Simulation summary

Si(100)-(2×1), with one H on each dimer atom, carrying the product of MoO2Br2 → MoOBr2(H)* + O* (with what it took from the surface in brackets), reaction MoHOBr2* + H2 → MoH2OBr* + HBr, 1.18 nm² cell
functional: optB88-vdW//r²SCAN+rVV10
remark: not checked against measurements
activation energy from the adsorbed state: 1.01 eV
ETS − E(separated reactants): 0.93 eV
reaction energy before product desorption, relative to the separated reactants: 0.57 eV
ΔEr for non-interacting reactants going to non-interacting products: 0.87 eV
ΔE_des (gaseous product): 0.30 eV